Simulation summary

According to DFT (r2SCAN), a (010)-oriented surface of PdAg5 [Cmmm] (12.0 Å film) has a surface energy of 1.02 J/m2.
According to BEEF-vdW, a (110)-oriented surface of cubic Cs2NaAlF6 (9.1 Å film) (remark: doubtful: it includes the strain energy of another functional's geometry) has a surface energy of 0.42 J/m2.
According to hybrid DFT (HSE06), a (0001)-oriented surface of Ag8Cu [P-31m] (20.8 Å film) (remark: doubtful: it includes the strain energy of another functional's geometry) has a surface energy of 0.78 J/m2.
According to hybrid DFT (HSE06), a (100)-oriented surface of ZrRu2Si2 [I4/mmm] (6.1 Å film) (remark: doubtful: it includes the strain energy of another functional's geometry) has a surface energy of 2.68 J/m2.
At the DFT (r2SCAN) level, a (001)-oriented surface of marcasite-type ruthenium dinitride (6.7 Å film) shows a surface energy of 1.62 J/m2.
At the hybrid DFT (HSE06) level, the (110) surface of ScZrRuIr [F-43m] (4.5 Å film) (remark: doubtful: it includes the strain energy of another functional's geometry) shows a surface energy of 2.12 J/m2.
At the hybrid DFT (HSE06) level, a (110)-oriented surface of MgSc5Ni4 [P4/mmm] (6.7 Å film) (remark: doubtful: it includes the strain energy of another functional's geometry) shows a surface energy of 1.29 J/m2.
At the DFT (r2SCAN) level, a (101)-oriented surface of BaMg2Bi2 [I4/mmm] (17.6 Å film) shows a surface energy of 0.51 J/m2.
According to DFT-PBEsol, a (001)-oriented surface of Mg5Pt2 [C2/c] (7.5 Å film) has a surface energy of 1.30 J/m2.
At the DFT (r2SCAN) level, a (100)-oriented surface of La2AgGa2 [P4/mbm] (7.1 Å film) shows a surface energy of 1.03 J/m2.
At the r2SCAN+SOC level, a (010)-oriented surface of TaPd2 [Immm] (7.7 Å film) (remark: doubtful: it includes the strain energy of another functional's geometry) shows a surface energy of 2.61 J/m2.
According to r2SCAN+rVV10, a (11-20)-oriented surface of TlCdSbBr6 [P312] (3.6 Å film) has a surface energy of 0.24 J/m2.